{"formula": "wurtzite cadmium monosulfide", "case": "[11̄00] axis strained uniaxially by +1%", "xc": "PBEsol", "hole mass (harmonic mean over directions) [m_e]": 0.329, "energy relative to the unstrained cell [meV/atom]": 0.309, "uniaxial stress, positive in tension [GPa]": 0.503, "experiment": "unstrained CdS (P63mc): hole mass 0.8 m_e (density-of-states)"}
{"formula": "Na2LiSbSe4", "sg": "I-4", "xc": "DD-r2SCANH", "computed smallest direct gap [eV]": 3.099, "median energy of the optical transitions [eV]": 6.640}
{"formula": "In2AsSb2P5", "sg": "I-4m2", "case": "on the lattice of In2AsAl2P5", "xc": "HSE06", "density of states within about 0.2 eV of the Fermi level [states/eV per atom]": 0.394}
{"formula": "C16H8O3", "sg": "P212121", "xc": "r2SCAN+rVV10", "formation energy [eV/atom]": -0.09}